Calculated properties

1. ordered Mg0.5Zn0.5O (space group No. 12), (010) surface, 4.5 Å slab: PW91 (remark: doubtful: it includes the strain energy of another functional's geometry) surface energy σ 2.15 J m⁻²
2. AgLiCl2 (space group No. 166), (10-10) surface, 6.4 Å slab: r2SCAN meta-GGA surface energy σ 0.34 J m⁻²
3. W2CoNi (space group No. 47), (110) surface, 10.9 Å slab: PET-OMat-S (machine-learned potential) surface energy σ 2.52 J m⁻²
4. Sn2GePb (space group No. 156), (11-20) surface, 4.6 Å slab: DFT-LDA (remark: doubtful: it includes the strain energy of another functional's geometry) surface energy σ 0.53 J m⁻²
5. GeSi2N4 (space group No. 11), (010) surface, 7.4 Å slab: rev-vdW-DF2 (remark: doubtful: it includes the strain energy of another functional's geometry) surface energy σ 2.70 J m⁻²
6. Al3B2P5 (space group No. 44), (100) surface, 7.2 Å slab: DFT (PBE) surface energy σ 0.85 J m⁻²
7. HfTiSi2 (space group Pmn21), (100) surface, 5.6 Å film: AM05 (remark: doubtful: it includes the strain energy of another functional's geometry) surface energy σ 2.07 J m⁻²
8. RbInS2 (space group No. 122), (110) surface, 7.8 Å slab: DFT (PBEsol) surface energy σ 0.36 J m⁻²
9. LiBaBi (space group No. 189), (10-10) surface, 14.5 Å slab: DFT-LDA (remark: doubtful: it includes the strain energy of another functional's geometry) surface energy σ 0.64 J m⁻²
10. strontium hexaboride (SrB6) (space group No. 221), (110) surface, 8.9 Å slab: PBE+D3(BJ) (remark: doubtful: it includes the strain energy of another functional's geometry) surface energy σ 3.21 J m⁻²
11. hexagonal close-packed iridium, (10-10) surface, 14.3 Å slab: r2SCAN+rVV10 (remark: doubtful: it includes the strain energy of another functional's geometry) surface energy σ 2.87 J m⁻²
12. Mg2CdO3 (space group No. 71), (010) surface, 6.7 Å slab: revPBE (remark: doubtful: it includes the strain energy of another functional's geometry) surface energy σ 0.59 J m⁻²
13. Hf3CN2 (space group No. 164), (10-10) surface, 8.3 Å slab: DFT-LDA surface energy σ 3.32 J m⁻²
14. ordered Si1.5Ge0.5C (space group No. 5), (100) surface, 9.9 Å slab: DFT (PBEsol) surface energy σ 1.45 J m⁻²
15. RuIr (space group No. 166), (11-20) surface, 8.1 Å slab: PW91 surface energy σ 3.12 J m⁻²
16. K5Cl3Br2 (space group Immm), (100) surface, 4.5 Å film: DFT (PBE) (remark: doubtful: it includes the strain energy of another functional's geometry) surface energy σ 0.24 J m⁻²
17. PNbS4 (space group I-4), (100) surface, 11.3 Å film: DFT (PBEsol) (remark: doubtful: the cells may differ in a second way, such as a distortion that only some of them made, so their differences needn't come from the stated change) surface energy σ -0.10 J m⁻²
18. corundum-type titanium(III) oxide (space group No. 167), (0001) surface, 9.3 Å slab: PBE+U (remark: doubtful: it includes the strain energy of another functional's geometry) surface energy σ 1.64 J m⁻²
19. Hf2Zr2CN3 (space group R3m), (11-20) surface, 8.1 Å film: DFT (PBE) (remark: doubtful: it includes the strain energy of another functional's geometry) surface energy σ 2.94 J m⁻²
20. Mg2ZnO3 (space group No. 139), (001) surface, 19.0 Å slab: MACE-MPA-0 (machine-learned potential) surface energy σ 0.70 J m⁻²
21. ordered Cd0.6Zn0.4S0.4Se0.6 (space group No. 8), (010) surface, 4.2 Å slab: DFT (PBEsol) (remark: doubtful: it includes the strain energy of another functional's geometry) surface energy σ 0.37 J m⁻²
22. IrO2 (space group P42/mnm), (100) surface, 11.2 Å film: SevenNet-0 (machine-learned potential) surface energy σ 1.14 J m⁻²
23. Ga2GeTe (space group No. 160), (11-20) surface, 8.3 Å slab: DFT (PBE) (remark: doubtful: it includes the strain energy of another functional's geometry) surface energy σ 0.40 J m⁻²
24. L11 silver antimony telluride, (11-20) surface, 6.5 Å slab: DFT (PBE) surface energy σ 0.36 J m⁻²
25. Sc3Al (space group No. 194), (0001) surface, 9.9 Å slab: r2SCAN+rVV10 (remark: doubtful: it includes the strain energy of another functional's geometry) surface energy σ 1.49 J m⁻²
26. face-centered cubic palladium, (111) surface, 4.5 Å slab: PW91 (remark: doubtful: it includes the strain energy of another functional's geometry) surface energy σ 1.29 J m⁻² [expt.: Pd (fcc, Fm-3m): mean surface energy = 2.1 J/m²]
27. rhodium (Rh) (space group No. 225), (110) surface, 10.7 Å slab: MEAM (force field) surface energy σ 2.92 J m⁻²
28. MgAg3 (space group No. 139), (100) surface, 4.1 Å slab: EAM (force field) surface energy σ 0.78 J m⁻²
29. Ca2Cl3Br (space group P-6m2), (11-20) surface, 7.1 Å film: r2SCAN meta-GGA surface energy σ 0.14 J m⁻²
30. Fe2CoNi (space group No. 8), (010) surface, 3.8 Å slab: SevenNet-0 (machine-learned potential) surface energy σ 2.45 J m⁻²
31. RuRh (space group No. 5), (100) surface, 5.7 Å slab: r2SCAN meta-GGA (remark: doubtful: it includes the strain energy of another functional's geometry) surface energy σ 2.86 J m⁻²
32. ordered Sb2Se1.5Te1.5 (space group No. 12), (010) surface, 8.3 Å slab: DFT (PBEsol) surface energy σ 0.36 J m⁻²